At the CCSD(T)//ωB97X-D3(BJ) level, the gas-phase ligand exchange SiH3N(CH3)2 + SiCl4 → SiH2ClN(CH3)2 + SiHCl3 (remark: not checked against measurements) shows a ΔH‡(298 K) relative to separated reactants on the singlet surface of 145.9 kJ mol⁻¹.
According to PBE0-D3(BJ)//ωB97X-D3(BJ), the gas-phase reaction MoCl4 + HCOOH → Mo(HCOO)Cl3 + HCl (remark: the same calculation in ωB97M-V missed its lab check on activation energies) has a TS enthalpy relative to isolated reactants (triplet surface, T = 298 K) of 24.3 kJ mol⁻¹.
According to PW6B95-D3(BJ)//ωB97X-D3(BJ), the gas-phase protolysis Ru(CH3)Cp(CO)2 + HI → RuCpI(CO)2 + CH4 (remark: the same calculation in ωB97M-V missed its lab check on activation energies) has a ΔH‡(298 K) relative to separated reactants on the singlet surface of 65.1 kJ mol⁻¹.
According to r²SCAN-D4//PBE0-D3(BJ), the gas-phase reaction Ba(iPr-amd)2 + H2O → Ba(OH)(iPr-amd) + HiPr-amd (iPr-amd: N,N'-diisopropylacetamidinato) (remark: not checked against measurements; the saddle lies below the separated products; the reactants first form a complex; the barrier from the reactants' complex may be much higher) has a ΔH‡ (298 K), one step, relative to separated reactants of -78.7 kJ mol⁻¹.
According to PBE0-D3(BJ), the gas-phase reaction Ta(NMe2)5 → TaH(NMe2)4 + MeN=CH2 (remark: not checked against measurements; the saddle lies below the separated products) has a one-step activation enthalpy at 298 K of 160.6 kJ mol⁻¹ and an activation entropy ΔS‡ at T = 298 K and p = 1 bar for a single step of 3 J/(mol K).
According to PBE0-D3(BJ), the gas-phase reaction SiMe2(OMe)2 + HF → SiMe2F(OMe) + MeOH (remark: not checked against measurements; the barrier from the reactants' complex may be much higher) has a ΔH‡ (298 K), one step, relative to separated reactants of 51.6 kJ mol⁻¹ and an entropy of the transition state relative to the separated reactants at 298 K and 1 bar, single step of -154 J/(mol K).
At the r²SCAN-D4//ωB97X-D3(BJ) level, the ligand redistribution HfCl4(g) + SiH(CH3)3(g) → HfHCl3(g) + SiCl(CH3)3(g) (remark: not checked against measurements) shows a ΔH‡(298 K) relative to separated reactants on the singlet surface of 91.7 kJ mol⁻¹.
According to ωB97M-V//PBE0-D3(BJ), the gas-phase reaction Al(CH3O)I2 → AlHI2 + HCHO (remark: this method missed its lab check on main-group barriers; the saddle lies below the separated products) has a ΔH‡(298 K), single step of 182.0 kJ mol⁻¹.